First-principles data

| crystal | symmetry | case | theory | remark | result |
|---|---|---|---|---|---|
| (0001)-oriented Sn$_3$Pt$_2$ surface | P6$_3$/mmc | Sn-terminated, with Pt beneath | r²SCAN | - | out-of-plane displacement of outer tin atoms (positive away from the slab centre) -0.07 Å |
| cubic double perovskite OsCaBa$_2$O$_6$ | - | - | r²SCAN | - | net magnetic moment μ 0.20 μ_B/atom |
| Hf$_2$N$_2$Se | P6$_3$/mmc | Cr dopant on a Hf site | r2SCAN with HSE06 band edges | - | N$_{unpaired}$ (q = 0) 2; N$_{unpaired}$ (q = -1) 3; N$_{unpaired}$ (q = -2) 4 |
| (10$\bar{1}$1)-oriented Ga$_2$Cr$_3$V$_3$ surface | R32 | terminated by half a layer of Cr, with VCrGa beneath | r²SCAN | - | work function 4.13 eV |
| (010)-oriented In$_2$Sr$_3$P$_4$ surface | Pnnm | Sr-terminated, with P beneath, from the bulk band edges | HSE | - | E$_{vac}$ − E$_{VBM}$ 3.11 eV |
| orthorhombic PtSi | Pnma | dilute solid solution of tungsten | r²SCAN | it replaces Pt | solution enthalpy at the solid solubility limit 0.61 eV; volume difference relative to the pure host -0.1 Å³ per solute atom |
| La2MgCu2 | P4/mbm | (110) surface, ending in La over 2 Mg and, on the other side, ending in Cu over La2Cu2 | r²SCAN | - | γ$_{avg}$ 1.03 J m⁻²; isotropic part of the mean tensile surface stress 0.2 N/m |
| (10$\bar{1}$1)-oriented Ga$_2$Ti$_5$C$_3$ surface | R$\bar{3}$m | Ga-terminated, with Ti, Ti, C, C and Ti beneath | r²SCAN | - | work function 3.90 eV |
| Y$_2$SrF$_8$ | C2/m | missing F atom, on the 8j site with fractional coordinates 0.19, 0.14, 0.57 | r2SCAN with HSE06 band edges | further charges may be stable | (0/+1) donor level above the valence band 7.54 eV; (0/+1) donor level below the conduction band 1.87 eV; (-1/0) acceptor level above the valence band 8.19 eV; (-1/0) acceptor level below the conduction band 1.22 eV |
| cubic Sc$_2$O$_3$ | - | Mg dopant on a Sc site paired with a missing Sc atom | HSE | another spin is within 0.1 eV | net magnetic moment of the defect with charge 0 0 μ_B |
| (001)-oriented In$_6$IrSr surface | Pmma | terminated by half a layer of In, with In beneath | r²SCAN | - | mean of the two principal surface stresses (tension positive) 0.7 N/m |
| (11$\bar{1}$)-oriented K$_2$H$_6$TeO$_{10}$Se surface | C2/c | terminated by KO (out of KO$_2$), with O (out of OSe), Se (out of OSe), O, H, O (out of KO$_2$) and 2 H beneath, from the bulk band edges | HSE | - | EA 2.54 eV |
| wurtzite GaN | P63mc | C on N's site next to a vacancy of Ga | HSE | C_N–v_Ga(+2) can rearrange into a lower defect; C_N–v_Ga(0) can rearrange into a lower defect; C_N–v_Ga can rearrange into a lower defect | (0/+2) transition level above the valence band 1.65 eV; (0/+2) transition level below the conduction band 1.55 eV |
| (100)-oriented Cr$_2$NiAg$_2$S$_6$ surface | C2/m | S-terminated, with 2 S beneath, from the bulk band edges | r²SCAN | - | E$_{vac}$ − E$_{VBM}$ 6.09 eV |
| Tl$_3$BS$_3$ | P2$_1$/m | missing S atom, 4f site at (0.25, 0.59, 0.18) | HSE | further charges may be stable | (0/+2) transition level above the valence band 1.52 eV; (0/+2) transition level below the conduction band 0.24 eV |
| MoMgTeO$_6$ | P2$_1$2$_1$2 | Sb dopant on a Te site, at the chemical potential limit most favorable to the defect | r2SCAN+rVV10 with HSE06 band edges | further charges may be stable | defect formation energy at the valence band maximum (q = +1) -0.34 eV; defect formation energy at the valence band maximum (q = -1) 3.67 eV |